TaWMo2C4 (space group No. 156), neutral molybdenum-site vacancy (V_Mo) (site 2 of 2), 32-atom cell, from the pure elements
functional: DFT-PBEsol
formation enthalpy: 6.1 eV

Ti3Zn2N (space group No. 213), neutral zinc-site vacancy (V_Zn), 24-atom cell, from the pure elements
functional: DFT (LDA)
remark: doubtful: it includes the strain energy of another functional's geometry
formation enthalpy: 2.6 eV

Sc2PbZrO6 (space group No. 146), neutral lead self-interstitial (Pb_i), 30-atom cell, from the pure elements
functional: r2SCAN+rVV10
formation enthalpy: 6.1 eV

Ta3NbMo2 (space group No. 123), neutral niobium-on-tantalum antisite (Nb_Ta) (8-fold site), 24-atom cell, from the pure elements
functional: DFT (r2SCAN)
formation enthalpy: 0.1 eV

Sn7Si5 (space group Pm), neutral Si vacancy (site 4 of 5), 24-atom cell, Si-rich
functional: SevenNet-l3i5 (machine-learned potential)
formation enthalpy: 1.1 eV

PtGaAl4 (space group Fddd), neutral Al-on-Ga antisite, 24-atom cell, from the pure elements
functional: r2SCAN+SOC
formation enthalpy: 0.7 eV

TiPt3Te8 (space group No. 164), neutral tellurium-site vacancy (V_Te) (site 1 of 4), 36-atom cell, from the pure elements
functional: HSE06+D3(BJ)
remark: doubtful: it includes the strain energy of another functional's geometry
formation enthalpy: 2.3 eV

Cd5SSe3Te (space group No. 8), neutral selenium-site vacancy (V_Se) (site 2 of 3), 30-atom cell, from the pure elements
functional: mBEEF
remark: doubtful: it includes the strain energy of another functional's geometry
formation enthalpy: 2.9 eV

RhPd3Ge4 (space group Pm), neutral Ge vacancy (site 2 of 4), 32-atom cell, from the pure elements
functional: DFT (r2SCAN)
formation enthalpy: 1.7 eV

In2SbBi (space group No. 115), neutral bismuth-on-antimony antisite (Bi_Sb), 32-atom cell, from the pure elements
functional: PET-OMAD-S (machine-learned potential)
formation enthalpy: 0.2 eV

Na3Ba3AsSb2 (space group No. 189), neutral antimony-site vacancy (V_Sb), 27-atom cell, from the pure elements
functional: PBEsol+D3(BJ)
remark: doubtful: it includes the strain energy of another functional's geometry
formation enthalpy: 4.6 eV

MgZn5SSe5 (space group No. 6), neutral selenium-site vacancy (V_Se) (site 2 of 5), 24-atom cell, from the pure elements
functional: DFT (r2SCAN)
remark: doubtful: it includes the strain energy of another functional's geometry
formation enthalpy: 4.0 eV

HfTi2In (space group No. 123), neutral oxygen interstitial defect (O_i), 32-atom cell, from the pure elements
functional: hybrid DFT (HSE06)
remark: doubtful: it includes the strain energy of another functional's geometry
formation enthalpy: -5.4 eV

Sr2Au4InGa3 (space group No. 115), neutral gold self-interstitial (Au_i), 30-atom cell, from the pure elements
functional: WC
remark: doubtful: it includes the strain energy of another functional's geometry
formation enthalpy: 0.8 eV

titanium monosilicide (TiSi) (space group No. 65), neutral titanium-site vacancy (V_Ti), 32-atom cell, Ti-rich
functional: vdW-DF-cx
remark: doubtful: it includes the strain energy of another functional's geometry
formation enthalpy: 1.6 eV

SnGe5 (space group No. 1), neutral germanium-site vacancy (V_Ge) (site 5 of 10), 36-atom cell, Ge-rich
functional: optB88-vdW
remark: doubtful: it includes the strain energy of another functional's geometry
formation enthalpy: 1.1 eV